{"formula": "Li₄CdGe₂Te₃Se₄", "sg": "C2, monoclinic", "xc": "r²SCAN+rVV10", "atomic volume [Å3/atom]": 26.5}
{"formula": "hematite (diiron trioxide)", "case": "(011̄2) facet", "lab value": "Fe2O3 (R-3c): mean surface energy 1.357 J/m²", "xc": "r²SCAN+U+rVV10", "specific surface energy [J m-2]": 1.55}
{"formula": "V₃Ru₈Al₃Sn₂(210) surface", "sg": "Pm3̄m, cubic", "xc": "r²SCAN+rVV10", "specific surface energy [J m-2]": 2.96}
{"formula": "CaCoSi₂(100) surface", "sg": "Pbcm, orthorhombic", "case": "ISPIN = 1", "xc": "DFT-r2SCAN", "specific surface energy [J m-2]": 1.18}
{"formula": "Sc2Fe3Al", "sg": "P63/mmc", "case": "(10-10) surface", "xc": "DFT-r2SCAN", "specific surface energy [J m-2]": 1.87}
{"formula": "YPaAs2", "sg": "I41/amd", "xc": "DFT-r2SCAN", "atomic volume [Å3/atom]": 24.6}
{"formula": "RbKHg2F6", "sg": "Pmc21", "xc": "r²SCAN+rVV10", "total magnetic moment per atom [μB/atom]": 0.00}
{"formula": "MgAg₆Al₂(101) surface", "sg": "Immm, orthorhombic", "xc": "DFT-r2SCAN", "specific surface energy [J m-2]": 1.07}
{"formula": "Ba₂MgTe₃", "sg": "Pnma, orthorhombic", "xc": "DFT-r2SCAN", "donor level depth E_C − E_D (hydrogenic model) [meV]": 54.5, "effective donor Bohr radius a_D [Å]": 11.5, "static relative permittivity ε_r screening a point charge": 11.9}
{"formula": "cubic antiperovskite Sr₃SnO", "xc": "the study of doping limits (r²SCAN+rVV10, against HSE06's band edges)", "n-type doping limit below the conduction band minimum [eV]": -0.63, "p-type doping limit above the VBM [eV]": -1.27, "min(n-type doping limit below CBM, p-type doping limit above VBM) [eV]": -1.27}
{"formula": "B2 ruthenium monosilicide(211) surface", "xc": "DFT-PBEsol", "electron work function [eV]": 4.88}
{"formula": "Ca2Ir2Sn", "sg": "C2/c", "xc": "DFT-r2SCAN", "atomic volume [Å3/atom]": 22.4}
{"formula": "Pm₂SeO₆", "sg": "P2₁/c, monoclinic", "xc": "DFT-r2SCAN", "atomic volume [Å3/atom]": 13.0}
{"formula": "Ba₈Bi₄ScGa₃O₂₄", "sg": "I4/mmm, tetragonal", "xc": "DFT-r2SCAN", "compression modulus [GPa]": 139}
{"formula": "AgSe", "sg": "P63mc", "case": "(10-10) surface", "xc": "DFT-r2SCAN", "specific surface energy [J m-2]": 0.06}
{"formula": "BaNiP", "sg": "Cmce, orthorhombic", "xc": "DFT-r2SCAN", "compression modulus [GPa]": 70}
{"formula": "Ta₆S", "sg": "C2/c, monoclinic", "xc": "DFT-r2SCAN", "Wulff shape elongation": 1.01, "equilibrium crystal shape (ECS) flatness": 1.11, "area fraction of the dominant facet family in the Wulff shape [%]": 20, "mean surface energy of the equilibrium morphology [J m-2]": 2.23, "formation energy of a 5 nm nanoparticle [eV/atom]": -0.015, "ECS sphericity": 0.95}
{"formula": "Mg2SeS", "sg": "P-4m2", "xc": "DFT-r2SCAN", "atomic volume [Å3/atom]": 24.4}
{"formula": "Cs2LiLuCl6", "sg": "Fm-3m", "xc": "DFT-HSE06", "computed smallest valence-to-conduction band separation at the same k-point [eV]": 6.76}
{"formula": "HfZr₃O₈", "sg": "P1̄, triclinic", "xc": "DFT-r2SCAN", "G-modulus [GPa]": 95, "Young's modulus E [GPa]": 244}
{"formula": "CuInZrS₃", "sg": "Cmcm, orthorhombic", "xc": "DFT-r2SCAN", "total magnetic moment per atom [μB/atom]": 0.00}
{"formula": "Ta2Mo2C3", "sg": "C2/m", "xc": "DFT-r2SCAN", "atomic volume [Å3/atom]": 11.9}
{"formula": "Sc₃NbC₃", "sg": "Pm3̄m, cubic", "xc": "DFT-r2SCAN", "G-modulus [GPa]": 134, "Young's modulus E [GPa]": 323}
{"formula": "Nb₄C₃(221̄) surface", "sg": "C2/c, monoclinic", "xc": "r²SCAN+rVV10", "specific surface energy [J m-2]": 2.93}